Computed values

AlN(10-10), with one NH2 on each top Al and one H on each top N, Al atom (in C3H10AlN2O; bonded to O and N, and to 3 N of the surface) of the adsorbed product of the step N-AlMe(OiPr)* + N2H4 → N-Al(OiPr)(NHNH2)* + CH4 (earlier: AlMe2(OiPr) monomer binds at N-H and loses Me as CH4), coverage 1.08 per nm² by PBEsol ΔSCF on r2SCAN+rVV10 geometries (remark: its lab check passed, but had no case like this; the product may have lower forms) → core-level Al 2p3/2 binding-energy shift (relative to the substrate's own line) 0.22 eV
bare α-Al2O3 (1-102) substrate, surface Al atom (bonded to 5 O, and to Cl of the adsorbate; 0.3 Å below the adsorbate-free surface's top heavy atom) beside intact adsorbed SiMe3Cl, 0.82 nm⁻² coverage by r2SCAN ΔSCF on r2SCAN+rVV10 geometries (remark: its lab check passed, but had no case like this; at best metastable, as a reacted form is lower) → core-level Al 2p3/2 binding-energy shift (relative to the substrate's own line) 0.23 eV, initial-state part of the Al 2p3/2 shift (relative to the substrate's own line) 0.19 eV, final-state (screening) part of the Al 2p3/2 shift (relative to the substrate's own line) 0.04 eV